monoclinic HfO2(-111) hydroxylated to 2.3 bridged and 2.3 terminal OH groups/nm², surface Hf atom (bonded to 6 O, and to Cl of the adsorbate; 1.6 Å below the adsorbate-free surface's top heavy atom; one of 2 alike) beside intact adsorbed AlCl3, adsorbate coverage of 0.76 per nm² | PBEsol ΔSCF on r2SCAN+rVV10 geometries (remark: its lab check passed, but had no case like this; its calibration, in a metal, may not carry over; less sure for a transition metal in a compound) | Hf 4f7/2 BE (vs. E_vac of the adsorbate-free surface, one-point calibration to experiment): 21.17 eV
low-density amorphous InGaZnO4 (5.24 g/cm³), O atom (bonded to 2 In, 1 Ga and 1 Zn; 3.32 Å from the defect) at interstitial H (charge -1; as a hydroxyl; nearest metals Ga at 2.5 Å, In at 2.6 Å, In at 2.9 Å, Ga at 2.9 Å and In at 3.0 Å) | r²SCAN (remark: such values missed their lab check; a learned potential made the glass; metals trap two of the electrons, and in HSE06 such forms are almost never as stable as charge +1; includes a lasting rearrangement of the glass) | ¹⁷O QCC (C_Q): 2.22 MHz | asymmetry parameter η of the electric field gradient tensor: 0.22
the reaction TiHBr3* + H* → TiBr3* + H2* on Al-terminated γ-TiAl(110) | RPBE//rev-vdW-DF2 (remark: this method puts whole depositions too far uphill; may include the slab's own magnetism) | reaction energy E_rxn, non-interacting separate adsorbates: 0.76 eV
the gas-phase reaction Si(CH3)3(NHSi(CH3)3) + Si(CH3)(OSiH3)3 → Si(CH3)4 + Si(CH3)3(NHSi(OSiH3)3), second reactant: a molecular model of a methyl; surface modeled: a low-k organosilicate | ωB97X-D3(BJ) | r(Si–C) for the bond formed in the first product: 1.88 angstrom | Mayer bond order between the newly bonded Si and C atoms in the first product: 1.12 | Hirshfeld charge of Si in the first product: 0.39 e | Si–N internuclear separation for the new bond in the second-listed product: 1.69 angstrom | MBO of the newly formed Si–N bond in product 2: 1.25 | q(Si) (Hirshfeld, reaction site, second product): 0.58 e
amorphous SiO2 with a surface OH density of 4.1 nm⁻², N atom (in a molecule with no bond to the surface; bonded to 2 C and Si; accepting an H bond from O) of intact adsorbed SiH3(NiPr2), adsorbate coverage of 0.69 per nm² | r2SCAN on r2SCAN+rVV10 geometries (remark: one small patch, and a learned potential made the glass; the surface is metastable, as it has a lower form; at best metastable, as a reacted form is lower) | initial-state Bader charge of N (no core hole): -1.49 e | Bader atomic charge q(N) in the core-hole final state, hole charge counted: -1.32 e | adsorbate Bader electron gain in the core-hole state (overstates charge transfer): 0.09
hydrogenated amorphous silicon nitride (SiN:H) with 20% H (modelled as Si44N62H26), reaction Si-H + H2 → Si-H + H2 of one molecule with one Si-H bond, at one 1.48 Å bond picked as typical, with the attacked Si bonded to 1 H and 3 N, and the leaving H to 1 Si | r2SCAN on r2SCAN+rVV10 geometries (remark: the same calculation in r2SCAN+rVV10 missed its lab check on reaction energies; the glass is a bond-switching model; an exchange, so it measures only a rearrangement of the glass) | ΔEr (free gas + empty glass → reacted glass + free gaseous byproduct, < 0 if favorable): 0.00 eV
TS for O penetration into the Al/Co-terminated CoAl(110) surface, 1.5 O atoms per nm², between the lowest-energy site up to 2.15 Å below the surface and the lowest-energy site 2.15–4.3 Å below it | rev-vdW-DF2 | signed vertical distance of O above the clean slab's top atoms: -1.99 angstrom | minimum O–Co interatomic distance: 1.82 angstrom | minimum O–Al interatomic distance: 1.98 angstrom | net charge on oxygen (Bader partitioning): -1.60 e
MeCp* layer on Rh(111), 1.01 nm² surface supercell | r2SCAN+rVV10//rev-vdW-DF2 (remark: not checked against measurements; the slab's lower magnetic state isn't used) | E_form per adsorbate (mean, 1.0 nm⁻², reference states CH4(g), H2(g)): 4.50 eV | E_form per adsorbate (mean, 2.0 nm⁻², reference states CH4(g), H2(g)): 4.64 eV | E_form per adsorbate (mean, 3.0 nm⁻², reference states CH4(g), H2(g)): 4.97 eV
ZnO(0001) (wurtzite, hydroxylated, 5.6 bridging OH/nm²), surface Zn atom (bonded to 3 O, and to N of the adsorbate; 1.1 Å below the adsorbate-free surface's top heavy atom) beside the adsorbed product of the step O-H* + Hf(NMe2)4 → O-Hf(NMe2)3* + HNMe2, adsorbate coverage of 0.92 per nm² | r2SCAN on r2SCAN+rVV10 geometries (remark: the slab has an unscreened polarization field; the product may have lower forms) | initial-state Bader charge of Zn (no core hole): 1.24 e | Bader atomic charge q(Zn) in the core-hole final state, hole charge counted: 1.80 e
surface reaction SiH3Cl* → SiH2Cl* + H* on the Si-terminated PtSi(011) surface (axes b < a < c) | r2SCAN+rVV10//rev-vdW-DF2 (remark: not checked against measurements) | reaction energy E_rxn, non-interacting separate adsorbates: -1.59 eV
ZrO2 with the monoclinic P21/c structure and 12.5% cationic substitution by Ce, epitaxial constraint: polar phase (001), biaxial strain 0%, orientation of lowest energy for this phase, 1 SQS, Zr28Ce4O64 | r2SCAN+rVV10 | mean Born dynamical charge of Ce: 5.57 e | mean Born dynamical charge of Zr: 5.36 e | mean Born dynamical charge of O: -2.69 e
the gas-phase dissociation AlMe2(CF3)⁻ → AlMe2 + CF3⁻ | ωB97M-V//ωB97X-D3(BJ) (remark: not checked against measurements) | dissociation energy at 0 K: 2.40 eV
CH2NH2(a) → CH2(a) + NH2(a) at the Si-terminated WSi2(112) surface, tetragonal polymorph | r2SCAN+rVV10//rev-vdW-DF2 (remark: the same calculation in rev-vdW-DF2 missed its lab check) | activation energy (Ea) relative to the adsorbed reactant state: 1.01 eV
gaseous HNSi, name: iminosilylene | PBE0-D3(BJ)//ωB97X-D3(BJ) | first vertical ionization energy: 10.40 eV | ionization energy (adiabatic): 10.09 eV
gallium(III) nitride, Ge at the Ga position neighboring the F interstitial, ground-state structure at each charge state q | HSE (remark: the pair may not be bound; not checked against measurements) | minimum principal component of the elastic dipole tensor, charge state +2, Fermi level at the valence band maximum (positive for expansion): 10.4 eV | P2 (principal elastic dipole components ordered P1 ≤ P2 ≤ P3, positive = expansive), q = +2, EF = E_VBM: 12.9 eV | largest principal elastic dipole component, q = +2, Fermi level referenced to and set at the VBM (positive sign for lattice dilation): 20.5 eV
the reaction Ru(C2H5)Cp(CO)2(g) + 16 H2O(g) → Ru(s) + 9 CO2(g) + 21 H2(g) | CCSD(T) with measured sublimation enthalpies | heat of reaction at 298 K (ΔH): 6.23 eV